SiO2 (amorphous, dried, strained and exposed Si, free OH: 1.4/nm²), intact adsorbed BuPO3H2, adsorption density 0.69 nm⁻²; r2SCAN on r2SCAN+rVV10 geometries (remark: one small patch, and a learned potential made the glass; the surface is metastable, as it has a lower form; at best metastable, as a reacted form is lower); adsorbate-induced vacuum level shift relative to the adsorbate-free surface: -0.83 eV
polar orthorhombic (Pca21) ZrO2 with Y on 6.25% of the cation sites and Nb on 6.25% of the cation sites, (001) film at -2% biaxial strain, one quasi-random Zr28Y2Nb2O64 cell, uniform polarization reversal with the polar and spacer layers swapping roles; LDA (remark: not checked against measurements); ferroelectric switching barrier: 32.4 meV per formula unit; ΔE between final and initial polarization states, E_final − E_initial, with dopants kept on their original sites: -1.3 meV per formula unit; half the switched polarization along c: 61.5 μC cm⁻²
O_i defect in amorphous In-Ga-Zn oxide, cation ratio In:Ga:Zn = 10:1:1, at a site where it rests at charge 0 as a peroxide ion, with O bonded to In at 2.12 Å, Ga at 2.15 Å, and O bonded to In at 2.17 Å, In at 2.18 Å, Fermi level at the conduction band minimum, against ½O2; HSE06 (relaxed in HSE06) (remark: a learned potential made the glass; not checked against measurements, and a related check on crystals missed; one site in one model; a lower form of another sort isn't counted); E_f (q = -1): 0.44 eV
adsorbate-free W(110), reaction N2H4 → NH2* + NH2* (dissociative adsorption), surface supercell of 1.13 nm²; r2SCAN+rVV10 (remark: not checked against measurements); E_ads before reaction (negative = bound): -2.04 eV; E(product) − E(separated reactants): -4.34 eV; reaction energy relative to the separated reactants, product at the best site found: -4.93 eV
adsorption layer of CO on the (210) facet of TiSi (silicon termination, cell edges b < c < a), A = 0.97 nm²; rev-vdW-DF2; work function at a coverage of 10.3 per nm²: 6.02 eV; mean Bader charge per adsorbate at 10.3 per nm²: -0.33 e; work function at a coverage of 13.3 per nm²: 6.21 eV; mean Bader charge per adsorbate at 13.3 per nm²: -0.37 e
non-crystalline In–Ga–Zn oxide with [In]:[Ga]:[Zn] = 1:1:4, O atom (bonded to 2 In, 1 Ga and 1 Zn; 2.78 Å from the defect) at an O vacancy holding one H (charge +1; as H on metal; the missing O was bonded to 1 Ga and 3 Zn; nearest metals Ga at 1.7 Å, Zn at 1.9 Å, Zn at 2.5 Å, Zn at 2.6 Å and Zn at 3.2 Å); r2SCAN (remark: not checked against measurements; a learned potential made the glass; includes a lasting rearrangement of the glass; without the cell's charged background, about 0.2 eV higher per unit of positive charge; with the core hole its sign may differ); initial-state ΔBE(O 1s) vs. the O mean in the defect-free film: 0.09 eV; O 1s BE shift (initial state only, same atom, defective minus pristine): -0.52 eV
free pair of neutral titanium and xenon atoms, lowest electronic state found, head-on collision, vs. center-of-mass energy; scalar-relativistic LDA (remark: not checked against measurements); closest-approach distance at 1 eV: 2.255 Å; closest-approach distance at 3 eV: 2.047 Å; closest-approach distance at 10 eV: 1.760 Å; closest-approach distance at 30 eV: 1.474 Å; closest-approach distance at 100 eV: 1.150 Å; closest-approach distance at 300 eV: 0.873 Å
H_i near the a-Al2O3/a-In3GaZn2O8 interface, 3.2 Å from interface 1 in a-Al2O3, bonded to 1 O for q = +1 and to 2 Al + 1 Zn for q = -1; TASK (remark: one site in one model; shallow levels aren't counted); stable charge q between the valence and conduction band edges of a-In3GaZn2O8: 1 e
bare molybdenum(110), reaction InCp → In* + C5H5* (InCp = (cyclopentadienyl)indium), supercell area of 1.12 nm²; rev-vdW-DF2//r2SCAN+rVV10 (remark: r2SCAN+rVV10 missed its lab check on barriers; a higher saddle may lie on the way); transition-state level, with the zero of energy at the separated reactants: -2.30 eV
gas-phase dissociative ionization e⁻ + NiPr → iPr + N⁺ + 2 e⁻, parent molecule: isopropylnitrene; PBE0-D3(BJ)//ωB97X-D3(BJ) (remark: not checked against measurements); thermodynamic energy threshold E_thr at 0 K: 17.87 eV
wz-AlN with a cation-site Gd concentration of 16.7%, (0001) monodomain film, in-plane biaxial strain -1%, a single quasi-random Al40Gd8N48 configuration; r2SCAN (remark: not checked against measurements); piezoelectric modulus e33: 1.34 C/m²; piezoelectric modulus e31: -0.70 C/m²; piezoelectric modulus e15: -0.47 C/m²; e31,f: -1.19 C/m²
C vacancy (V_C) near the interface of SiO2 with the polar basal faces of 4H-SiC, 5.8 Å into the 4H-SiC from interface 2, the C face, (000-1), of 4H-SiC against SiO2, at a site bonded to 4 Si, Fermi level at the VBM of 4H-SiC, against graphite; HISS (remark: one site in one model; not checked against measurements); E_f (q = +2): 1.47 eV; E_f (q = +1): 3.39 eV; E_f (q = 0): 5.42 eV; E_f (q = -1): 8.60 eV; E_f (q = -2): 11.65 eV
otherwise H-passivated Si(001)-(2×1) surface, band of the antisymmetric Si-H stretch of SiH3 bonded to Ge (2 modes per cell) at the reacting site after the step SiH3Cl(g) → SiH3* + Cl* (at neighbouring atoms of two dimers in one row (bare Ge and bare Ge)), simulation cell of 2.4 nm²; r2SCAN+rVV10 (remark: the product may have lower forms); mean bond length ⟨r⟩ of the stretching bonds: 1.482 Å; longitudinal interatomic force constant (Cartesian IFC) of the bond: 17.0 eV/Å²
the gas-phase dissociation BCl2I⁻ → BClI⁻ + Cl; ωB97M-V//ωB97X-D3(BJ) (remark: not checked against measurements); energy of dissociation at 0 K: 4.07 eV
polar orthorhombic HfO2 with Si substituting for 6.25% of the cations, epitaxial constraint: polar phase (001), biaxial strain -3%, orientation of lowest energy for this phase, 1 SQS, Hf30Si2O64; r2SCAN+rVV10; average QTAIM atomic charge of Si: 3.30 e; average QTAIM atomic charge of Hf: 2.73 e; average QTAIM atomic charge of O: -1.38 e
antipolar orthorhombic (Pbca) HfO2 with Ce on 6.25% of the cation sites, stress-free, one quasi-random Hf30Ce2O64 cell; PBEsol (remark: not checked against measurements); total energy difference with respect to the polar Pca2_1 polymorph: -12.1 meV per formula unit
reaction MoF(NH2)⁺(g) → Mo(NH2)(g) + F⁺(g); ωB97M-V//ωB97X-D3(BJ) (remark: not checked against measurements; a structure keeps a stray imaginary mode); energy of dissociation at 0 K: 15.32 eV
Rh, cadmium on a lattice site; r2SCAN (remark: the same calculation in PBEsol missed its lab check); relaxation volume: 4.8 Å^3; slope of the defect formation energy versus biaxial strain in the (111) plane (tensile positive): -123 meV/%; formation energy change per unit tensile strain under [100] uniaxial stress: -32 meV/%
amorphous InGaZnO4 quenched at 3 K/ps, O atom (bonded to 1 In, 1 Ga and 2 Zn; 2.94 Å from the defect) at an O vacancy (charge 0; the missing O was bonded to 2 Ga and 1 Zn; nearest metals Zn at 1.4 Å, Ga at 1.6 Å, Ga at 2.6 Å, Ga at 3.2 Å and Zn at 3.5 Å); HSE06 on r2SCAN geometries (remark: such values missed their lab check; a learned potential made the glass); ¹⁷O quadrupolar coupling constant C_Q: -2.53 MHz
one Sb adatom on free-standing monolayer 1H-MoS2 with a 21.8° pentagon-heptagon tilt boundary containing Mo-Mo bonds; RPBE on r2SCAN+rVV10 geometries (remark: not checked against measurements; the saddle is unconfirmed); penetration barrier through the sheet from the landing site: 2.58 eV
C in Fd-3m, hydrogen on a lattice site, 1E20 defects/cm3 of charge +1, H relaxes away from the ideal site, no phonon scattering by carriers, single-mode RTA, 300 K; r2SCAN + T-matrix and Boltzmann transport (remark: this method missed its lab check on dopants that give free carriers); phonon frequency at 50% cumulative lattice thermal conductivity: 5.8 THz; phonon MFP Λ at κ_cum/κL = 50%: 1200 nm
adsorbed SiH3N(CH3)2 on Si-terminated Mo5Si3(110); r2SCAN+rVV10//rev-vdW-DF2 (remark: the same calculation in rev-vdW-DF2 missed its lab check; some starts fell apart, so it may be short-lived); surface binding energy of the adsorbate, Eb (negative if bound): -1.64 eV; formation energy referenced to gas-phase CH4, NH3, SiH4 and H2: 0.21 eV
a-In-Zn-O (cation ratio In:Zn = 1:3), O atom (bonded to 4 Zn; 3.49 Å from the defect) at an O vacancy holding one H (charge +1; as H on metal; the missing O was bonded to 4 Zn; nearest metals Zn at 1.7 Å, Zn at 2.0 Å, Zn at 2.4 Å, Zn at 2.6 Å and Zn at 3.4 Å); r2SCAN (remark: such values missed their lab check; a learned potential made the glass; includes a lasting rearrangement of the glass; the sign means little, as η is near 1); ¹⁷O quadrupolar coupling constant C_Q: -2.71 MHz; asymmetry parameter η of the electric field gradient tensor: 0.98
first intermediate in the aqueous cleavage of the Si-H bond of Si(SiH3)(OH)2-H (a cluster model of silicon) by F⁻, 3 further explicit waters, etchant at 1 mol/L, associative path; at this point: adduct; ωB97M-V/SMD//B3LYP-D4; WBI of the Si–H bond to the leaving group: 0.85; central Si atomic charge (IAO): 1.28 e; leaving-hydrogen IAO charge: -0.23 e; Wiberg bond order of the new Si–F bond: 0.42